{"formula": "bare molybdenum(110)", "case": "butanoic acid adsorbed, 1.12 nm² supercell", "xc": "r2SCAN+rVV10", "d_min(C_molecule–Mo_surface) [Å]": 2.16, "d_min(O_molecule–Mo_surface) [Å]": 2.14, "largest C-O bond stretch on adsorption [%]": 20, "Bader charge of the adsorbate [e]": -1.04}